Calculated properties

With DFT (PBEsol), we obtain for a (100)-oriented surface of intermetallic TaMo in No. 65 (6.4 Å slab) a density of states within about 0.2 eV of the Fermi level of 1.774 states/eV per atom.

With RPBE, we obtain for a (110)-oriented surface of B2 AlPd (4.4 Å slab) a density of states within about 0.2 eV of the Fermi level of 0.496 states/eV per atom.

With DFT (PBEsol), we obtain for intermetallic TiNbMo$_{2}$ in No. 44 a density of states within about 0.2 eV of the Fermi level of 0.843 states/eV per atom.

With revPBE, we obtain for intermetallic Ti$_{2}$HgSn in No. 47 a density of states within about 0.2 eV of the Fermi level of 0.792 states/eV per atom and a mean Fermi velocity of 2.891 10⁵ m/s.

Calculations on a (100) thin film of indium monoantimonide (InSb) (about 14 Å thick, with bismuth in place of the outermost antimony) with DFT (PBEsol) yield a density of states within about 0.2 eV of the Fermi level of 0.448 states/eV per atom.

Calculations on a (0001)-oriented surface of intermetallic HgSn$_{3}$ in No. 194 (11.0 Å slab) with DFT (r2SCAN) (remark: doubtful) yield a density of states within about 0.2 eV of the Fermi level of 0.435 states/eV per atom.

Calculations on a (11$\bar{2}$0)-oriented surface of intermetallic CoCu in No. 187 (8.6 Å slab) with DFT (PBEsol) yield a density of states within about 0.2 eV of the Fermi level of 1.088 states/eV per atom, a spin polarisation near the Fermi level of -67.03 % and a largest spin moment on one atom of 1.792 μB.

With PW91, we obtain for a (0001)-oriented surface of intermetallic AuAg$_{3}$ in No. 194 (4.8 Å slab) (remark: doubtful) a density of states within about 0.2 eV of the Fermi level of 0.275 states/eV per atom.

With DFT (PBEsol), we obtain for a (100)-oriented surface of ordered ZrSi$_{0.5}$Ge$_{0.5}$ in No. 31 (3.8 Å slab) a density of states within about 0.2 eV of the Fermi level of 0.679 states/eV per atom.

With DFT (LDA), we obtain for the (110) surface of TiCo2Mn in Fm-3m (4.0 Å film) a density of states within about 0.2 eV of the Fermi level of 1.139 states/eV per atom and a largest spin moment on one atom of 2.575 μB.

Calculations on a (100)-oriented surface of iron nickel boride (FeNiB$_{2}$) in No. 31 (4.6 Å slab) with DFT (PBE) (remark: doubtful) yield a density of states within about 0.2 eV of the Fermi level of 0.518 states/eV per atom.

With DFT (PBE), we obtain for a (10$\bar{1}$0)-oriented surface of gold cobalt arsenide (AuCoAs$_{2}$) in No. 164 (6.7 Å slab) a density of states within about 0.2 eV of the Fermi level of 0.753 states/eV per atom.

Calculations on Cd$_{2}$NF in No. 166 with DFT (PBEsol) yield a density of states within about 0.2 eV of the Fermi level of 0.158 states/eV per atom and a mean Fermi velocity of 2.292 10⁵ m/s.

With DFT (r2SCAN), we obtain for the (110) surface of zinc-blende FeN in F-43m (9.0 Å film) (remark: doubtful) a density of states within about 0.2 eV of the Fermi level of 0.597 states/eV per atom.

Calculations on intermetallic Ca$_{2}$Au$_{2}$Pb in No. 127 with DFT (r2SCAN) (remark: doubtful) yield a density of states within about 0.2 eV of the Fermi level of 0.364 states/eV per atom.

Calculations on a two-dimensional (2D) nanosheet of HfSTe in No. 156 (1L) with DFT (LDA) yield a density of states within about 0.2 eV of the Fermi level of 0.235 states/eV per atom.

Calculations on tantalum tungsten sulfide (TaWS$_{4}$) in No. 8 with r2SCAN+rVV10 yield a density of states within about 0.2 eV of the Fermi level of 0.354 states/eV per atom.

With DFT (r2SCAN), we obtain for a (10-10) film of NbMo2 (about 12 Å thick ({211} on the underlying cubic axes)) a density of states within about 0.2 eV of the Fermi level of 0.665 states/eV per atom.

Calculations on a (010)-oriented surface of ordered Hf$_{0.5}$Ti$_{0.5}$ in No. 8 (9.2 Å slab) with DFT (PBEsol) yield a density of states within about 0.2 eV of the Fermi level of 1.124 states/eV per atom.

Calculations on a (010)-oriented surface of intermetallic WMo$_{2}$ in No. 69 (11.1 Å slab) with DFT (PBEsol) yield a density of states within about 0.2 eV of the Fermi level of 0.763 states/eV per atom.

With DFT (r2SCAN), we obtain for a (11$\bar{2}$0) thin film of lithium tin arsenide (LiSn$_{2}$As$_{2}$) (about 8 Å thick, with gallium in place of the outermost tin) a density of states within about 0.2 eV of the Fermi level of 0.232 states/eV per atom.

Calculations on a (11$\bar{2}$0)-oriented surface of hafnium selenide (HfSe) in No. 187 (5.2 Å slab) with DFT (r2SCAN) (remark: doubtful) yield a density of states within about 0.2 eV of the Fermi level of 0.754 states/eV per atom.

Calculations on a (100)-oriented surface of titanium iridium nickel silicide (Ti$_{2}$IrNiSi$_{2}$) in No. 31 (7.4 Å slab) with DFT (LDA) yield a density of states within about 0.2 eV of the Fermi level of 0.858 states/eV per atom.

With PBE+D4, we obtain for silver aluminum ditelluride (AgAlTe$_{2}$) in No. 166 a density of states within about 0.2 eV of the Fermi level of 0.355 states/eV per atom and a mean Fermi velocity of 5.112 10⁵ m/s.

With DFT (LDA), we obtain for a (111)-oriented surface of palladium (Pd) in No. 225 (20.1 Å slab) a density of states within about 0.2 eV of the Fermi level of 2.168 states/eV per atom.

With RPBE, we obtain for a (100)-oriented surface of tetragonal barium iron arsenide (5.9 Å slab) (remark: doubtful) a density of states within about 0.2 eV of the Fermi level of 1.181 states/eV per atom.

With DFT (LDA), we obtain for a (001) thin film of barium platinum silicide (BaPtSi) (~10 Å thick, indexed on the ordered crystal's axes, outermost Pt replaced by Ge) a density of states within about 0.2 eV of the Fermi level of 0.501 states/eV per atom.

Calculations on a (100)-oriented surface of ruthenium carbide (RuC$_{2}$) in No. 59 (3.8 Å slab) with DFT (r2SCAN) yield a density of states within about 0.2 eV of the Fermi level of 0.778 states/eV per atom.

With DFT (PBE), we obtain for a (100) film of TaAl3 (about 8 Å thick, with Ga for the outermost Al) a density of states within about 0.2 eV of the Fermi level of 0.577 states/eV per atom.

Calculations on a (100)-oriented surface of Ti$_{5}$C$_{2}$N$_{3}$ in No. 12 (17.5 Å slab) with DFT (PBEsol) yield a density of states within about 0.2 eV of the Fermi level of 0.428 states/eV per atom.

With DFT (PBE), we obtain for a (101) film of AgAu (about 10 Å thick ({111} on the underlying cubic axes), with Fe for the outermost Ag) a density of states within about 0.2 eV of the Fermi level of 0.818 states/eV per atom, a spin polarisation near the Fermi level of -63.15 % and a largest spin moment on one atom of 3.230 μB.

Calculations on hafnium tantalum carbide (HfTaC$_{2}$) in No. 123 with r2SCAN+rVV10 yield a density of states within about 0.2 eV of the Fermi level of 0.247 states/eV per atom and a mean Fermi velocity of 8.587 10⁵ m/s.